First-principles data

* K₄RbCsTe₂H₂ (I4/mmm, tetragonal): DFT (PBEsol) ε∞ (isotropic average) 4.077, n_avg (long-wavelength limit, mean over directions) 2.019, optical birefringence (extraordinary minus ordinary) 0.003
* zinc-blende ZnSe, uniaxial [110] strain of +2.25%: DFT (PBEsol) (remark: doubtful) ε∞ (isotropic average) 7.479, n_avg (long-wavelength limit, mean over directions) 2.735; vs experimental value: unstrained ZnSe (F-43m): electronic permittivity = 6.1 (300 K), refractive index = 2.4 (at 2500 nm)